Computed values

- monoclinic CH$_{4}$As$_{2}$Te (space group P2$_{1}$/c): r²SCAN+D3(BJ) mean electronic relative permittivity 4.237, long-wavelength refractive index (mean over directions) 2.058
- C12H8AuN5O3 (space group C2): r²SCAN+D3(BJ)-ATM mean electronic relative permittivity 2.969, long-wavelength refractive index (mean over directions) 1.723
- AgNa2Cl3 (space group P-3m1): AK13 mean electronic relative permittivity 2.509, long-wavelength refractive index (mean over directions) 1.584, birefringence (extraordinary less ordinary index) -0.053
- cubic ClLi$_{6}$PSe$_{5}$ (space group F$\bar{4}$3m): PBEsol (remark: doubtful) mean electronic relative permittivity 4.271, long-wavelength refractive index (mean over directions) 2.067
- trigonal Br$_{2}$I$_{4}$Sn$_{3}$ (space group P$\bar{3}$m1): SOGGA mean electronic relative permittivity 6.332, long-wavelength refractive index (mean over directions) 2.516
- cesium silver bismuth bromide double perovskite, +3% biaxial strain in the (111) plane: PBEsol mean electronic relative permittivity 5.348, long-wavelength refractive index (mean over directions) 2.313, birefringence (extraordinary less ordinary index) -0.012
- trigonal ordered In$_{0.25}$Ga$_{0.25}$Al$_{0.5}$N (space group P3m1): AK13 mean electronic relative permittivity 5.007, long-wavelength refractive index (mean over directions) 2.238
- ScBiSe3 (space group P21/m): PBEsol (remark: doubtful) mean electronic relative permittivity 12.02, long-wavelength refractive index (mean over directions) 3.466
- monoclinic ordered Cs$_{2}$PdTe$_{1.5}$Se$_{0.5}$ (space group C2/m), Cm order with 0% unlike pairs: PBEsol mean electronic relative permittivity 7.490, long-wavelength refractive index (mean over directions) 2.737
- tetragonal ordered Cd$_{0.5}$Zn$_{0.5}$S (space group P$\bar{4}$m2), +1.6% biaxial strain in the (110) plane, other dimensions held: PBEsol (remark: doubtful) mean electronic relative permittivity 6.336, long-wavelength refractive index (mean over directions) 2.517
- tetragonal Cs$_{2}$S$_{4}$U (space group I4/mmm): PBEsol (remark: doubtful) mean electronic relative permittivity 8.005, long-wavelength refractive index (mean over directions) 2.829
- tetragonal MgNaSb (space group P4/nmm), +2% uniaxial strain along [110]: PBEsol (remark: doubtful) mean electronic relative permittivity 9.449, long-wavelength refractive index (mean over directions) 3.074